Compound  Space group  Case  Theory  Remark  Result
Ir(111) with adsorbed Ir(CH₂CHCH₂)  -  -  rev-vdW-DF2  this method missed its lab check  formation energy referenced to solid Ir and gas-phase CH₄ and H₂ 2.88 eV
Ru(0001) clean surface  -  reaction Pt(MeCp)Me3 → Pt(MeCp)Me2* + Me* (dissociative adsorption), periodic surface cell, 1.01 nm²  r²SCAN+rVV10  -  Bader charge of the reacting Ru atom at the transition state 0.04 e; Bader charge of the reacting Pt atom at the transition state 0.49 e; Bader charge of the reacting C atom at the transition state -0.40 e
amorphous InGaZnO4  -  In atom (bonded to 5 O at 2.01 to 2.48 Å), defect-free, quenched sample 4  r²SCAN with semicore states  such values missed their lab check, which had only other elements; a learned potential made the glass  ¹¹⁵In NMR quadrupolar coupling parameter C_Q 267 MHz
borosilicate glass with four B for every 15 Si, containing one interstitial Al atom  -  charge q = +2, EF − E_VBM = Eg/2, mean of the per-cell minimum-energy sites  r²SCAN+rVV10 on r²SCAN geometries  not checked against measurements; the glass is a bond-switching model  E_sol (ref. bulk Al) 3.06 eV; solution energy with a gas-phase Al atom as reference -0.68 eV
zinc-blende GaAs  F-43m  Cl on As's site, charge +1, spin 1/2, about C3v symmetry, nucleus: Ga with 3 As at 2.45 to 2.46 Å, with the most spin  PBEsol on HSE06 geometries  this charge is never the stable one  Voronoi spin population of the atom 0.295 electrons
PhSH adsorbed on α-cristobalite SiO2(101) with 4.9 single silanols per nm²  -  0.61 intact molecules per nm²  r²SCAN+rVV10  this method missed its lab check  adsorption energy, defined as E(adsorbate/surface) − E(surface) − E(free adsorbate) -0.72 eV
isolated slab of 8 cation layers cleaved from bulk Fm-3m fluorite CeO₂ parallel to (110)  -  42 Å² surface cell, 4 H₂O added to each of the top and bottom faces  PBEsol on r²SCAN+rVV10 geometries  not checked against measurements  energy relative to the bulk cubic (fluorite, Fm-3m) phase and free H2O at 0 K -78.0 meV per cation
TiN (100), bare  -  reaction [C6H5N]H* + HfCl4 → [C6H5N]HfCl3* + HCl at a full inhibitor layer of aniline (bound by aniline → C6H6N* + ½ H2; 4.5 per nm²), less one molecule per cell,, 1.78 nm² slab cell, gas phase at 10 Pa  transition-state theory on r²SCAN+rVV10  not checked against measurements; from a constrained structure, not a true saddle; the products lie above the transition state; with estimated vibrations  lg(A/s⁻¹) for the forward reaction of the adsorbed reactant, T = 250 °C 13.1; log10 of the rate constant from the adsorbed state in s⁻¹ at 250 °C 1.9
unsupported (110) nanosheet comprising 6 cationic layers of orthorhombic Pbcn-Hf₀.₅Zr₀.₅O₂  -  indexed with a = 5.0 Å, b = 5.7 Å, c = 5.2 Å, alternating Hf/Zr layers, no adsorbates  r²SCAN+rVV10  this method missed its lab check  (d_1,2 − d_bulk)/d_bulk for cation planes numbered from the surface (mean over both sides of the slab) -0.4 %; (d_2,3 − d_bulk)/d_bulk for cation planes numbered from the surface (mean over both sides of the slab) -0.3 %; (d_3,4 − d_bulk)/d_bulk for cation planes numbered from the surface (mean over both sides of the slab) -0.1 %
amorphous TiO₂ surface with an OH density of 4.1 nm⁻²  -  reaction C5H13O3Si* + H2O → C5H14O3Si + OH* at a full inhibitor layer of trimethoxy(propyl)silane (bound by Si(nPr)(OMe)3 + H* → SiC5H13O2* + CH4O; 2.0 per nm²), simulation cell cross-section 1.46 nm²  HSE06-D3(BJ)//r²SCAN+rVV10  r2SCAN+rVV10 missed its lab check on layers' densities and losses; one patch of a glass that a learned potential made; the reference surface relaxed to a lower form  barrier height measured from the adsorbed state 1.34 eV; TS energy relative to separated reactants 0.54 eV; reaction energy from the separated reactants to the adsorbed products 0.28 eV; E(separated products) − E(separated reactants) 1.51 eV; product desorption energy 1.23 eV
gaseous trimethoxy(phenyl)silane (SiPh(OMe)3)  -  O atom (bonded to C and Si; one of 3 alike), isolated, in vacuum  PBEsol ΔSCF on r²SCAN+rVV10 geometries  -  O 1s binding energy (referenced to the vacuum level, calibrated to one measured line) 537.92 eV; O 1s core-level shift with respect to O bound to 2 H atoms in gaseous H₂O -1.98 eV
an O vacancy with added H near the interface of HfO2 on Si(001)  -  0.3 Å into the amorphous HfO2 from interface 1, the upper (001) face of Si against HfO2  HISS  one site in one model; the passivant doesn't stay bonded at the defect; includes a wider rearrangement of the stack; its depth differs with its charge; the same calculation in HSE06 missed its lab check  ε(+3/+1) − E_VBM, Si 1.08 eV
In-doped wurtzite GaN with In on 16.7% of cation sites  -  fully relaxed Ga₄₀In₈N₄₈ supercell, one special quasi-random structure  r²SCAN+rVV10  -  mean Z* of Ga normal to the c axis 2.66 e; average Born effective charge of Ga along the c axis 2.79 e; mean Z* of In normal to the c axis 2.76 e; average Born effective charge of In along the c axis 2.95 e; mean Z* of N normal to the c axis -2.68 e; average Born effective charge of N along the c axis -2.82 e
C14 Laves phase CsNa₂  -  relaxed using the r2SCAN functional  r²SCAN + SOC  -  average Fermi velocity 5.54 ×10⁵ m/s
chain-C6 adsorbed on Ni/Si-terminated NiSi(111)  -  chain-C6: a chain of bare carbon atoms  RPBE//rev-vdW-DF2  the same calculation in rev-vdW-DF2 missed its lab check; the surface itself rearranges  energy of formation from CH₄(g) and H₂(g) 13.23 eV
gas-phase dissociation ZrEtCl3⁻ → ZrEtCl2⁻ (rearranged) + Cl  -  -  ωB97M-V//ωB97X-D3(BJ)  not checked against measurements; a ground state's spin is unsure  energy change on dissociation at 0 K 5.31 eV
amorphous Al₂O₃ surface with an OH density of 7.2 nm⁻²  -  reaction O-H* + SiMe2(tBu)(NMe2) → O-SiMe2(tBu)* + HNMe2 (SiMe2(tBu)(NMe2) = (tert-butyl)(dimethylamino)dimethylsilane), 1.11 nm² slab cell, gas phase at 10 Pa  transition-state theory on optB88-vdW//r²SCAN+rVV10  r2SCAN+rVV10 missed its lab check on sticking probabilities; one patch of a glass that a learned potential made; the saddle may be that of another motion; the slab has a lower form  log10 of the net turnover frequency in s⁻¹ at 150 °C, neglecting competing reactions -5.5; log10 of the net turnover frequency in s⁻¹ at 250 °C, neglecting competing reactions -5.2; log10 of the net turnover frequency in s⁻¹ at 350 °C, neglecting competing reactions -5.0; log10 of the net turnover frequency in s⁻¹ at 450 °C, neglecting competing reactions -4.8
fluorinated silica glass (SiOF) at 7 at.% F (simulated as Si₃₆F₈O₆₈)  -  reaction Si-F + H2O → Si-OH + HF of one molecule with one Si-F bond, at one typical bond of length 1.58 Å, where the Si under attack is bound to F at 1.58 Å and three O at 1.60, 1.62 and 1.62 Å, and the departing F to 1 Si  r²SCAN on r²SCAN+rVV10 geometries  not checked against measurements; the glass is a bond-switching model  reactant complex energy with respect to the isolated molecule and the empty glass -0.28 eV
gaseous RuO2Br  -  name: bromodioxoruthenium  ωB97M-V without VV10//ωB97X-D3(BJ)  -  μ_tot 0.51 D
rutile TiO2 with 1 Hf for Ti in 8 formula units  -  (001) film at 0% biaxial strain, space group C2/m, the ideal rutile cell's axes a ≤ b  PBEsol  the same calculation in PBEsol on the r2SCAN+rVV10 structure missed its lab check  optical dielectric constant ε_opt (E ∥ a) 6.69; optical dielectric constant along the b axis 6.69; cc component of the high-frequency dielectric tensor ε∞ 8.05
bare Mo(110)  -  reaction Mo(PhEt)2 → Mo(PhEt)* + PhEt* (Mo(PhEt)2 = bis(ethylbenzene)molybdenum) at a full inhibitor layer of butanal (bound by butanal → C4H7O* + ½ H2; 5.9 per nm²), 1.54 nm² cell, gas at 10 Pa  transition-state theory on optB88-vdW//r²SCAN+rVV10  not checked against measurements; a surface atom is drawn up, over an unknown barrier; from a constrained structure, not a true saddle; with estimated vibrations  log10 of the rate constant from the adsorbed state in s⁻¹ at 250 °C -66.9
slab model of the tetragonal ZrO₂ (101) surface (P42/nmc, free-standing, 3 cation layers)  -  H₂O adsorbed on both surfaces at 4 per 45 Å² each, indexed to lattice parameters 3.6, 3.6 and 5.2 Å  HSE06 on r²SCAN+rVV10 geometries  not checked against measurements; sensitive to the arrangement of H; the k-mesh can miss a band edge  mean ionization potential (IP) of the top and bottom surfaces 6.67 eV; electron affinity E_vac − EC (avg. of both sides) 1.00 eV; calculated electronic band gap (counting any surface states) 5.7 eV
[SnCl₄(OH)₂]²⁻ dianion in the aqueous phase  -  singlet with an octahedral ligand arrangement  ωB97M-V/SMD//B3LYP-D4 with no outer waters  -  highest occupied orbital eigenvalue εH -9.598 eV; lowest virtual orbital energy εL (possibly a diffuse state) 0.177 eV; solvation energy ΔE_solv in implicit solvent -723.9 kJ/mol; μ about the COM 1.88 D
BAs  F-43m  tensile loading in the [100] direction, uniaxial stress state  r2SCAN  not checked against measurements  engineering strain at the peak of the tensile stress–strain curve 32.5 %